Task: estimate the r2SCAN+rVV10 result for Fe adatom on free-standing 1L 1H-WSe2 with one top-face Se atom exchanged for O (where it lands from above).
Answer: Fe Bader charge 0.53 e, site-projected moment of Fe (Hirshfeld scheme) 3.63 μ_B, total spin moment of the cell 4 μ_B, minimum Fe–O separation 2.04 Å, minimum Fe–Se separation 2.46 Å and minimum Fe–W separation 2.72 Å

Q: What does r2SCAN meta-GGA give for Fe diffusion via vacancies in RuTi in Pm-3m (on Ti's site, paired with a vacancy of Ti)?
A: The Bader charge on Fe at the saddle point is 0.48 e, the μ(Fe) at the transition state is 3.39 μ_B, the relaxation volume at the saddle point is -3.1 Å³, the shortest Fe-Ru interatomic distance at the saddle point is 2.64 Å and the shortest Fe-Ti interatomic distance at the saddle point is 3.00 Å.

Task: estimate the r2SCAN meta-GGA result for Fe_i diffusion in tantalum carbide in Fm-3m.
Answer: Bader charge on Fe at the saddle point -0.01 e, μ(Fe) at the transition state 0 μ_B, relaxation volume at the saddle point 17.1 Å³, shortest Fe-C interatomic distance at the saddle point 1.81 Å and shortest Fe-Ta interatomic distance at the saddle point 2.00 Å

Task: estimate the r2SCAN meta-GGA result for Fe migration by the interstitial mechanism in W in Pm-3n.
Answer: Bader charge on Fe at the saddle point -0.65 e, μ(Fe) at the transition state 0.76 μ_B, relaxation volume at the saddle point 15.1 Å³ and shortest Fe-W interatomic distance at the saddle point 2.06 Å

Q: What does r2SCAN meta-GGA give for iron monoaluminide in Pm-3m?
A: The q_Bader(Fe), site coordinated by 8 Al + 6 Fe is -1.94 e and the q_Bader(Al), site coordinated by 8 Fe + 6 Al is 1.94 e.